Formula & Symmetry & Case & Functional & Result \\
\hline
RuCoSi2Sb2 & R3m & (11-20) facet, film 6.2 angstroms in thickness & PBEsol & average nearest-neighbor distance 2.391 Å; extent of the slab's atomic coordinates along the surface normal 5.407 Å; separation of the closest pair of atoms 2.208 Å \\
orpiment (As2S3) & P21/c & sheet, 1 layer & r²SCAN+D3(BJ) & average nearest-neighbor distance 2.264 Å; thickness d from the bottommost to the topmost atom 2.535 Å; cell length a 4.488 Å; b lattice parameter 11.18 Å \\
RuCoSi4 & C2/m & (110) facet, film 7.1 angstroms in thickness & PBEsol & average nearest-neighbor distance 2.285 Å; extent of the slab's atomic coordinates along the surface normal 6.282 Å; separation of the closest pair of atoms 2.198 Å \\
Bi2Sb2S3Te3 & Cm & 2D slab, thickness of 2 layers & PBE+D3(BJ) & average nearest-neighbor distance 2.798 Å; thickness d from the bottommost to the topmost atom 17.07 Å; average layer-to-layer distance 9.691 Å \\
wurtzite MgTe & P63mc & (10-10) surface, 8.0 Å film & PBE & average nearest-neighbor distance 2.739 Å; extent of the slab's atomic coordinates along the surface normal 5.860 Å; separation of the closest pair of atoms 2.694 Å \\
TaW3S8 & Cm & 2D slab, 1 monolayer & PBE+D3(BJ) & average nearest-neighbor distance 2.415 Å; thickness d from the bottommost to the topmost atom 3.156 Å; cell length a 3.207 Å; b lattice parameter 11.11 Å \\
In2TaNbP4Br4 & - & 2D slab & PBE & average nearest-neighbor distance 2.545 Å; thickness d from the bottommost to the topmost atom 3.175 Å; cell length a 7.466 Å; b lattice parameter 13.78 Å; average distance from Nb to its 3 nearest neighbors 2.398 Å; average distance from Ta to its 3 nearest neighbors 2.411 Å \\
AgGaO2 & P3m1 & (11-20) surface, 6.2 Å film & LDA & average nearest-neighbor distance 1.915 Å; extent of the slab's atomic coordinates along the surface normal 4.968 Å; separation of the closest pair of atoms 1.764 Å \\
wolframite-type scandium niobate & P2/c & (001) facet, film 10.1 angstroms in thickness & r2SCAN & average nearest-neighbor distance 1.921 Å; extent of the slab's atomic coordinates along the surface normal 9.333 Å; separation of the closest pair of atoms 1.814 Å \\
L12 AuCu3 & - & (111) facet, film 10.9 angstroms in thickness & PBE & average nearest-neighbor distance 2.640 Å; extent of the slab's atomic coordinates along the surface normal 8.852 Å; separation of the closest pair of atoms 2.602 Å \\
rock-salt barium sulfide & - & (110) facet, film 11.4 angstroms in thickness & PBEsol & average nearest-neighbor distance 3.074 Å; extent of the slab's atomic coordinates along the surface normal 8.757 Å; separation of the closest pair of atoms 3.041 Å \\
MgTaN2 & - & (110)-oriented film, around 9 Å thick, {100} surface in the parent cubic setting, substitutional Zn on the outermost Mg sites & PBEsol & average nearest-neighbor distance 2.111 Å; thickness d from the bottommost to the topmost atom 6.654 Å; shortest interatomic distance between a substituted site and the remainder of the film 2.127 Å \\
InCu3O2 & R-3m & (0001) surface, 9.8 Å film & PBE & average nearest-neighbor distance 1.953 Å; extent of the slab's atomic coordinates along the surface normal 7.893 Å; separation of the closest pair of atoms 1.846 Å \\
NbWO4 & Cm & 2D slab, thickness of 2 layers & PBE+D3(BJ) & average nearest-neighbor distance 2.035 Å; thickness d from the bottommost to the topmost atom 7.354 Å; average layer-to-layer distance 4.956 Å \\
TaNi2 & - & (110)-oriented film, ≈11 Å thick, Ni → Al substitution at the outermost Ni sites & PBE & average nearest-neighbor distance 2.536 Å; thickness d from the bottommost to the topmost atom 10.38 Å; shortest interatomic distance between a substituted site and the remainder of the film 2.755 Å \\
HfSn & - & (11-20)-oriented film, ≈8 Å thick, Hf → Be substitution at the outermost Hf sites & PBEsol & average nearest-neighbor distance 2.796 Å; thickness d from the bottommost to the topmost atom 6.247 Å; shortest interatomic distance between a substituted site and the remainder of the film 2.536 Å \\